At the r2SCAN shifted to the HSE06 gap level, KAu(SeO4)2 (C2/m, no. 12) shows a threshold energy for direct absorption of 1 per micrometer of 3.72 eV, a calculated excess of the optical onset over the energy gap of 0.55 eV, a threshold energy for direct absorption of 10 per micrometer of 3.77 eV, a coefficient of direct absorption for 589 nm light of 0.00 per μm and a limiting efficiency of a 0.5-micrometre-thick solar cell based on the direct absorption spectrum of 0.6 %.

At the DFT (r2SCAN) level, Lu2Co17 (P63/mmc, no. 194) shows a smallest cobalt–cobalt separation d_min of 2.28 Å and a Lu–Co nearest-neighbor distance of 2.88 Å.

According to r2SCAN shifted to the HSE06 gap, Rb3BaZn2F9 (P-3m1) has a threshold energy for direct absorption of 1 per micrometer of 7.78 eV, a calculated excess of the optical onset over the energy gap of 1.10 eV, a threshold energy for direct absorption of 10 per micrometer of 8.53 eV, a coefficient of direct absorption for 589 nm light of 0.00 per μm and a limiting efficiency of a 0.5-micrometre-thick solar cell based on the direct absorption spectrum of 0.0 %.

At the r2SCAN+rVV10 level, Rb2UNp2S6 (C2/m) shows an E_VBM − E_VBM(opposite spin) of 0.24 eV and an energy of the other spin channel's band edge above the conduction band minimum of 0.84 eV.

At the DFT (r2SCAN) level, GdSbO4 (P21/c) shows an effective mass of electrons of 0.55 m₀.

According to DFT (r2SCAN), La2Pd3Al4Ge (P-4m2, no. 115) has a calculated band gap E_g of 0.0 eV.

At the r2SCAN+rVV10 level, the 121Sb Mössbauer spectrum of La4Sb2PTe (P2/m, no. 10) shows a ⟨δ⟩ relative to InSb of 1.09 mm/s.

At the DFT (r2SCAN) level, BaRh3Pb6 (Cmcm) shows a DOS at the Fermi level of 0.42 per eV per atom.

At the r2SCAN+rVV10 level, KLiZn2Cl6 (C2/c, no. 15) shows a mean atoms-in-molecules (AIM) charge on K of 0.86 e, a mean atoms-in-molecules (AIM) charge on Li of 0.90 e, a mean atoms-in-molecules (AIM) charge on Zn of 1.20 e and a mean atoms-in-molecules (AIM) charge on Cl of -0.69 e.

According to r2SCAN+rVV10, SrPbBr4 (C2/m, no. 12) has a hole mass 5° off [10−1] of 0.87 m₀, a hole eff. mass (b direction) of 1.1 m₀ and a m_h at 24° to the (001) plane normal of 3.2 m₀.

According to DFT (r2SCAN), SrMg5Sn2 (Immm, no. 71) has a color coordinate L* of 81, a CIE 1976 a* coordinate of 2, a CIE 1976 b* coordinate of -5 and a C* of 5.

At the DFT (r2SCAN) level, SrPtGa (P63/mmc, no. 194) shows an unscreened Drude plasma energy of 5.53 eV, an unscreened plasma energy (minimum over polarisation directions) of 4.06 eV, a lowest plasmon energy ħω_pl of 11.59 eV, a plasmonic FOM (−Re ε/Im ε) at 633 nm of 0.56, a solar absorptance of an opaque sample of 37 % and a T_vis of a 10 nm film of 43 %.

According to DFT (r2SCAN), Sr2Pd2Zn (Immm, no. 71) has a mean atoms-in-molecules (AIM) charge on Sr of 1.29 e, a mean atoms-in-molecules (AIM) charge on Pd of -1.18 e and a mean atoms-in-molecules (AIM) charge on Zn of -0.20 e.

At the DFT (r2SCAN) level, AgPdMoO5 (C2/c, no. 15) shows a Drude plasma frequency of 1.54 eV, an rms Fermi velocity ⟨v_F²⟩^(1/2) of 2.27 ×10⁵ m/s, a ρλ of 51.9 ×10⁻¹⁶ Ω m², a lowest plasma frequency ω_p of 0.30 eV, a maximum plasma frequency of 2.60 eV and a ρλ product along the best axis of 18.7 ×10⁻¹⁶ Ω m².

At the r2SCAN+rVV10 shifted to the HSE06 gap level, Tl5AcSe4 (C2/m, no. 12) shows a refractive index in the long-wavelength limit of 3.15, a high-frequency relative permittivity of 9.92, a RI at 589 nm of 3.84, an optical anisotropy Δn in the long-wavelength limit of 0.159, a birefringence at 589 nm of 0.270 and a threshold energy for direct absorption of 1 per micrometer of 1.67 eV.

At the DFT (r2SCAN) level, MgZrRuRh (P4mm, no. 99) shows an elastic constant C11 of 275 GPa, an elastic constant C12 of 108 GPa, an elastic constant C13 of 89.2 GPa, an elastic constant C33 of 244 GPa, an elastic constant C44 of 57.2 GPa and an elastic constant C66 of 77.1 GPa.

At the DFT (r2SCAN) level, TiV3Pd12 (P4/mmm, no. 123) shows a ΔE_f of -0.4 eV/atom.

At the DFT (r2SCAN) level, SrScSi (P4/nmm) shows a mean atomic volume of 27 Å^3/atom.

At the DFT (r2SCAN) level, CdBeS2 (P-4m2, no. 115) shows a mean atomic volume of 19 Å^3/atom.

According to r2SCAN+U, CuCoGaO4 (Imma, no. 74) has a magnetic moment of 0.0 Bohr magnetons per atom.

According to DFT (r2SCAN), sodium lanthanum sulfate (P-1, no. 2) has a shear modulus of 31.3 GPa, a Young's modulus (Y) of 81.4 GPa, a Poisson's ratio ν of 0.30, a density of 3.90 g/cm3, a bulk modulus of elasticity of 65.4 GPa and a universal anisotropy of 0.81.

According to DFT (r2SCAN), MgZn2In (Amm2, no. 38) has a color coordinate L* of 92, a CIE 1976 a* coordinate of -1, a CIE 1976 b* coordinate of -1 and a C* of 2.

At the DFT (r2SCAN) level, K3CaHAs2O8 (C2/m, no. 12) shows an energy above hull (E_hull) of 0.0 meV per atom, an atomization energy per atom of 4.36 eV/atom and a density of 3.19 g/cm3.

According to DFT (r2SCAN), ScZr (Pmmn, no. 59) has a wavelength of the reflectance dip of 740 nm and a R at the reflectance dip of 53 %.